Task: estimate the r²SCAN result for LiCd13Ti6Cl38 (R-3).
Answer: calculated band gap 0.00 eV

Task: estimate the r²SCAN result for cubic quadruple perovskite PbMn7O12.
Answer: density 6.38 g/cm³, energy above competing phases 10 meV/atom, cohesive energy 4.96 eV/atom and states at Fermi level 0.13 per eV per atom

Q: What does r²SCAN give for Mn3PtBe (I4mm, tetragonal)?
A: The volume is 13.4 Å³ per atom.

Q: What does r²SCAN+rVV10 give for Cs4Sb2O5 (Cm, monoclinic)?
A: The density is 4.90 g/cm³, the energy above competing phases is 11 meV/atom and the cohesive energy is 3.78 eV/atom.

Q: What does r²SCAN give for Cr2BeB2 (Immm, orthorhombic)?
A: The volume is 8.1 Å³ per atom.

Q: What does HSE06 give for HgIF (P-6m2, hexagonal)?
A: The formation energy is -0.73 eV per atom.

Q: What does r²SCAN give for BaThOs4P4 (P4/mmm, tetragonal)?
A: The volume is 18.7 Å³ per atom.

Q: What does r²SCAN give for GdYF6 (P-1, triclinic)?
A: The formation energy is -4.43 eV per atom.

Q: What does HSE06 give for AgAsTeO6 (P312, trigonal)?
A: The calculated least direct gap is 2.79 eV.

Task: estimate the r²SCAN result for hexagonal Ni2In.
Answer: density 9.45 g/cm³, energy above competing phases 138 meV/atom, cohesive energy 3.91 eV/atom and states at Fermi level 0.49 per eV per atom

Q: What does r²SCAN give for Nb3B2 (P4/mbm, tetragonal)?
A: The net magnetic moment is 0.00 μB per atom.

Task: estimate the r²SCAN+rVV10 result for MgFeO2(OH) (P3m1, trigonal).
Answer: density 3.41 g/cm³ and cohesive energy 4.90 eV/atom

Q: What does r²SCAN+rVV10 give for CuSiO2F2 (Cmcm, orthorhombic)?
A: The net magnetic moment is 0.00 μB per atom.

Q: What does r²SCAN give for Lu2YIr (Pnma, orthorhombic)?
A: The density is 10.34 g/cm³, the energy above competing phases is 4 meV/atom, the cohesive energy is 5.62 eV/atom and the states at Fermi level is 0.83 per eV per atom.

Q: What does r²SCAN give for Lu2Ge2O7 (C2/m, monoclinic)?
A: The density is 6.76 g/cm³ and the cohesive energy is 6.11 eV/atom.

Q: What does r²SCAN give for Ca2Zn2TiN4 (R-3m)?
A: The net magnetic moment is 0.00 μB per atom.

Q: What does r²SCAN give for A15 Nb3Ge?
A: The formation energy is -0.33 eV per atom.

Task: estimate the r²SCAN+rVV10 result for K3Sc3Zr2O10 (C2/m, monoclinic).
Answer: shear modulus 50 GPa and Young's modulus 125 GPa

Q: What does r²SCAN+U give for Ga3MoO6 (P2_1/m, monoclinic)?
A: The calculated band gap is 1.99 eV.

Q: What does a learned potential, at 300 K with vibrations, on a structure that the potential relaxed and DFT didn't give for Cs2La3SbTe4 (R-3m, rhombohedral)?
A: The volume at 300 K with vibrations by a learned potential is 40.70 Å³ per atom.

Task: estimate the r²SCAN result for Hf4CuIn2 (Cmmm, orthorhombic).
Answer: net magnetic moment 0.00 μB per atom

Q: What does r²SCAN+U give for Pt2CrO6 (Pmn2_1, orthorhombic)?
A: The net magnetic moment is 0.22 μB per atom.

Q: What does r²SCAN+rVV10 give for TeO3 (Cmcm, orthorhombic)?
A: The net magnetic moment is 0.00 μB per atom.

Q: What does r²SCAN give for La2NiAu (Pmma, orthorhombic)?
A: The formation energy is -0.56 eV per atom.

Q: What does r²SCAN+U+rVV10 give for KNiCl3 (P63/mmc)?
A: The calculated band gap is 3.29 eV.

Task: estimate the HSE06 result for LiBe(SO4)F (Cc).
Answer: calculated band gap 8.49 eV

Task: estimate the HSE06 result for Li3InBr6 (C2/c).
Answer: calculated band gap 3.91 eV

Task: estimate the r²SCAN result for ordered Ge0.25Si0.75O2 (P-4, tetragonal).
Answer: density 2.63 g/cm³, energy above competing phases 32 meV/atom and cohesive energy 6.07 eV/atom

Q: What does r²SCAN give for Ca2Ni3Ge2Si2 (Cmcm, orthorhombic) (NM calculation)?
A: The calculated band gap is 0.00 eV.

Q: What does r²SCAN give for ZrRe (R-3m, rhombohedral) (NM calculation)?
A: The volume is 18.6 Å³ per atom.

Task: estimate the PBEsol result for Li3RhGe (R3m, rhombohedral).
Answer: volume 13.7 Å³ per atom

Q: What does r²SCAN give for Li3Mg2Ti2B2 (P-6m2)?
A: The formation energy is -0.35 eV per atom.